amorphous SiO2 film surface with an areal OH density of 4.1/nm², reaction O-H* + Hf(OiPr)4 → O-Hf(OiPr)3* + iPrOH (Hf(OiPr)4 = tetraisopropoxohafnium) at a full inhibitor layer of acetic acid (bound by AcOH + OH* → C2H3O2* + H2O; 3.4 per nm²), less one molecule per cell,, 1.45 nm² supercell, gas pressure 10 Pa
functional: transition-state theory on r2SCAN+rVV10
remark: not checked against measurements; one patch of a glass that a learned potential made; the separated products may be too high; the slab has a lower form; with estimated vibrations
Arrhenius activation energy of desorption of the gaseous product (250 °C): 0.86 eV
log10 of the prefactor of desorption of the gaseous product in s⁻¹ (250 °C): 17.6
log10 of the rate constant of desorption of the gaseous product in s⁻¹ (250 °C): 9.3

H-terminated Si0.5Ge0.5(100)-(2×1) (one H per dimer atom), reaction Si-H* + HfCl4 → Si-Cl* + HfHCl3, 1.22 nm² supercell, gas pressure 10 Pa
functional: transition-state theory on optB88-vdW//r2SCAN+rVV10
remark: not checked against measurements; one random arrangement of the alloy
Arrhenius activation energy of desorption of the gaseous product (250 °C): 0.56 eV
log10 of the rate constant of desorption of the gaseous product in s⁻¹ (250 °C): 11.9

a-Si3N4 slab terminated by NH2 (4.3 nm⁻²) and NH (4.3 nm⁻²), reaction N-H* + SiH2I2 → N-SiH2I* + HI, 1.16 nm² supercell, gas pressure 10 Pa
functional: transition-state theory on rev-vdW-DF2//r2SCAN+rVV10
remark: not checked against measurements; its edge-sharing tetrahedra may be unusually reactive; one patch of a glass that a learned potential made; the adsorbed by-product has given its proton to another atom; the slab has a lower form
Arrhenius activation energy of desorption of the gaseous product (250 °C): 0.95 eV
log10 of the rate constant of desorption of the gaseous product in s⁻¹ (250 °C): 7.0

amorphous HfO2 film surface with an areal OH density of 6.7/nm², reaction C5H13O3Si* + H* → C5H14O3Si at a full inhibitor layer of trimethoxy(propyl)silane (bound by Si(nPr)(OMe)3 + H* → SiC5H13O2* + CH4O; 2.5 per nm²), supercell area of 1.19 nm²
functional: transition-state theory on HSE06-D3(BJ)//r2SCAN+rVV10
remark: r2SCAN+rVV10 missed its lab check on layers' densities and losses; one patch of a glass that a learned potential made
Arrhenius activation energy of desorption of the gaseous product (250 °C): 1.04 eV
log10 of the rate constant of desorption of the gaseous product in s⁻¹ (250 °C): 9.9

bare TiN(100), reaction [C2H3O2]* + Ru(C6H6)(chd) → [C2H3O2]Ru(C6H6)* + chd (Ru(C6H6)(chd) = (benzene)(1,3-cyclohexadiene)ruthenium) at a full inhibitor layer of acetic acid (bound by AcOH → C2H3O2* + ½ H2; 5.6 per nm²), 1.78 nm² cell, gas at 10 Pa
functional: transition-state theory on r2SCAN+rVV10
remark: not checked against measurements; a spectator ligand has slipped on or left its metal; with estimated vibrations
Arrhenius activation energy of desorption of the gaseous product (250 °C): 0.51 eV
log10 of the prefactor of desorption of the gaseous product in s⁻¹ (250 °C): 15.8
log10 of the rate constant of desorption of the gaseous product in s⁻¹ (250 °C): 10.9

amorphous TiO2 film surface with an areal OH density of 4.1/nm², reaction O-H* + HfCl4 → O-HfCl3* + HCl, 1.46 nm² supercell, gas pressure 10 Pa
functional: transition-state theory on optB88-vdW//r2SCAN+rVV10
remark: not checked against measurements; one patch of a glass that a learned potential made; with estimated vibrations
Arrhenius activation energy of desorption of the gaseous product (250 °C): 0.51 eV
log10 of the rate constant of desorption of the gaseous product in s⁻¹ (250 °C): 10.9

bare Ru(0001), reaction [C5H6O2]H* + Hf(NEtMe)4 → [C5H6O2]Hf(NEtMe)3* + HNEtMe (Hf(NEtMe)4 = tetrakis(ethylmethylamido)hafnium) at a full inhibitor layer of acetylacetone (enol) (bound by Hacac → C5H7O2* + ½ H2; 2.5 per nm²), 1.57 nm² cell, gas at 10 Pa
functional: transition-state theory on rev-vdW-DF2//r2SCAN+rVV10
remark: not checked against measurements; with estimated vibrations
Arrhenius activation energy of desorption of the gaseous product (250 °C): 0.73 eV
log10 of the rate constant of desorption of the gaseous product in s⁻¹ (250 °C): 9.2

AlN(0001), with NH2 on three in four of the top Al atoms and NH3 on the rest, reaction RuCpEt(CO)2 → Ru(C5H5)Et(CO)* + CO (RuCpEt(CO)2 = dicarbonyl(cyclopentadienyl)(ethyl)ruthenium), 1.00 nm² cell, gas at 10 Pa
functional: transition-state theory on optB88-vdW//r2SCAN+rVV10
remark: not checked against measurements; the polar slab has an unscreened field
Arrhenius activation energy of desorption of the gaseous product (250 °C): 0.16 eV
log10 of the rate constant of desorption of the gaseous product in s⁻¹ (250 °C): 12.0

amorphous Al2O3 film surface with an areal OH density of 7.2/nm², reaction O-H* + Mo(NMe2)4 → O-Mo(NMe2)3* + HNMe2 (Mo(NMe2)4 = tetrakis(dimethylamido)molybdenum) at a full inhibitor layer of bis(dimethylamino)dimethylsilane (bound by SiMe2(NMe2)2 + H* → SiC4H12N* + C2H7N; 1.8 per nm²), less one molecule per cell,, 1.11 nm² supercell, gas pressure 10 Pa
functional: transition-state theory on r2SCAN+rVV10
remark: not checked against measurements; its electronic state is in doubt; one patch of a glass that a learned potential made; the slab has a lower form; with estimated vibrations
Arrhenius activation energy of desorption of the gaseous product (250 °C): 1.02 eV
log10 of the prefactor of desorption of the gaseous product in s⁻¹ (250 °C): 18.8
log10 of the rate constant of desorption of the gaseous product in s⁻¹ (250 °C): 8.9

amorphous Ta2O5 with 4.7 OH per nm², reaction [C2H5O]* + HfCl4 → Cl* + [C2H5O]HfCl3 at a full inhibitor layer of ethanol (bound by EtOH + OH* → C2H5O* + H2O; 4.7 per nm²), 1.27 nm² cell, gas at 10 Pa
functional: transition-state theory on rev-vdW-DF2//r2SCAN+rVV10
remark: not checked against measurements; in the adsorbed product the ligand only bridges to the surface; one patch of a glass that a learned potential made; the slab has a lower form; with estimated vibrations
Arrhenius activation energy of desorption of the gaseous product (250 °C): 0.98 eV
log10 of the rate constant of desorption of the gaseous product in s⁻¹ (250 °C): 9.8